Computed values

| Formula | Symmetry | System | Theory | Remark | Result |
|---|---|---|---|---|---|
| HfTlS2F | P2_1/m, monoclinic | V_Hf^×, 30-atom simulation cell | HSE06 | - | largest shift of a host atom 2.457 Å |
| ZnInScSe3 | Cmcm, orthorhombic | - | PBEsol | - | volume 23 Å³/atom |
| Sr2Ag3GaAl4 | P-4m2 | neutral Ga interstitial, 30-atom cell, from the pure elements | r2SCAN | doubtful: a label or description may not fit the structure that was computed | formation energy 0.9 eV |
| Hf3P | I-4, tetragonal | (100) surface, slab thickness = 10.6 Å | HSE06 | - | work function 3.4 eV |
| Hg3Zn2Se5 | Cm | neutral Hg vacancy (site 1 of 3), 30-atom cell, from the pure elements | PET-OMAD-S (machine-learned potential) | - | formation energy 1.8 eV |
| VRbN2 | Fd-3m, cubic | P_N, 1/16 substitution | AM05 | doubtful: it includes the strain energy of another functional's geometry | substitution energy 1.5 eV |
| Co2ZrMg | Fm-3m, cubic | - | r2SCAN | - | theoretical band gap 0.0 eV |
| PdMg2Sr | Cmcm, orthorhombic | La_Sr, 1/8 substitution | PBEsol | - | substitution energy -0.2 eV |
| YSn2 | Fddd | - | HISS | - | volume 28 Å³/atom |
| Sn2AlPt9 | P4/mmm, tetragonal | V_Sn^×, 24 atoms per supercell, pure elements as reference | PET-MAD-S 1.6 (machine-learned potential) | - | formation energy 2.5 eV |
| Zr2Si | I4/mcm, tetragonal | La_Zr, 1/16 substitution | r2SCAN | - | lattice constant a 6.675 Å; lattice constant c 5.354 Å; mean distance from the doped site to its 15 nearest neighbours 3.292 Å; change in volume per atom 2.439 % |
| Mg8N4H3F | R-3m, rhombohedral | - | r2SCAN | doubtful | hole mass (harmonic mean over directions) 0.991 m_e |